HSE06-D3(BJ)//r2SCAN+rVV10 predicts that the ligand transfer F* + Al(CH3)3 → CH3* + AlF(CH3)2, which hands CH3 to a top Hf atom (originally bonded to 5 F and 3 O) on fluorinated m-HfO2(-111), F areal density 18.3 × 10¹⁴ cm⁻² (1.31 nm² supercell) (remark: not checked against measurements; the starting site has a lower form; the surface is metastable, as it has a lower form) has a lowest bound-state energy found, referenced to the separated reactants of -1.82 eV and a ΔE_rxn from the most strongly bound state found to the separated products of 1.99 eV.

rev-vdW-DF2//r2SCAN+rVV10 predicts that the ligand transfer F* + PCl3 → Cl* + PFCl2, which hands Cl to a top Ga atom (originally bonded to 3 F and 2 O) on fluorinated β-Ga2O3(010), with 11.6 F per nm² (1.37 nm² cell) (remark: not checked against measurements; the surface is metastable, as it has a lower form) has a lowest bound-state energy found, referenced to the separated reactants of -1.16 eV and a ΔE_rxn from the most strongly bound state found to the separated products of 0.53 eV.

HSE06-D3(BJ)//r2SCAN+rVV10 gives the ligand transfer F* + SOCl2 → Cl* + SOFCl, which hands Cl to a top Ga atom (originally bonded to 5 F) on (01-12) GaF3 at the fivefold site (2.01 nm² supercell) (remark: not checked against measurements) a lowest bound-state energy found, referenced to the separated reactants of -1.52 eV.

ωB97M-V//r2SCAN+rVV10 gives the ligand transfer F* + B(CH3)3 → CH3* + BF(CH3)2, which hands CH3 to a top Zn atom (originally bonded to 4 F and 1 O) on F-terminated wurtzite ZnO(10-10) with 11.9 F/nm² (1.34 nm² supercell) (remark: not checked against measurements; the surface is metastable, as it has a lower form) a lowest bound-state energy found, referenced to the separated reactants of -0.76 eV and a ΔE_rxn from the most strongly bound state found to the separated products of 0.74 eV.

HSE06-D3(BJ)//r2SCAN+rVV10 predicts that the ligand transfer F* + SiHCl(CH3)2 → Cl* + SiHF(CH3)2, which hands Cl to the added Hf atom (originally bonded to 6 F) on HfF4(100) with one added HfF4 unit (1.52 nm² cell) (remark: not checked against measurements) has a lowest bound-state energy found, referenced to the separated reactants of -1.15 eV and a ΔE_rxn from the most strongly bound state found to the separated products of 1.02 eV.

RPBE//r2SCAN+rVV10 predicts that the ligand transfer F* + Al(C2H5)3 → C2H5* + AlF(C2H5)2, which hands C2H5 to a top Zr atom (originally bonded to 5 F and 3 O) on fluorinated m-ZrO2(-111), F areal density 18.0 × 10¹⁴ cm⁻² (1.33 nm² supercell) (remark: not checked against measurements; the starting site has a lower form; the surface is metastable, as it has a lower form) has a lowest bound-state energy found, referenced to the separated reactants of 0.00 eV and a ΔE_rxn from the most strongly bound state found to the separated products of 0.38 eV.

rev-vdW-DF2//r2SCAN+rVV10 predicts that the ligand transfer F* + Al(C2H5)3 → C2H5* + AlF(C2H5)2, which hands C2H5 to a top Si atom (originally bonded to 3 O and 1 F) on amorphous SiO2 with 4.1 F per nm² (1.45 nm² cell) (remark: not checked against measurements; one patch of a glass that a learned potential made; the surface is metastable, as it has a lower form) has a lowest bound-state energy found, referenced to the separated reactants of -1.70 eV and a ΔE_rxn from the most strongly bound state found to the separated products of 0.85 eV.

ωB97M-V//r2SCAN+rVV10 gives the ligand transfer F* + Al(CH3)3 → CH3* + AlF(CH3)2, which hands CH3 to a top Al atom (originally bonded to 2 O and 2 F; already with 1 CH3 in place of as many F) on fluorine-passivated α-Al2O3(0001) with 10.2 fluorine atoms per nm² (1.37 nm² supercell) (remark: not checked against measurements; the starting surface has a lower form) a lowest bound-state energy found, referenced to the separated reactants of -2.34 eV.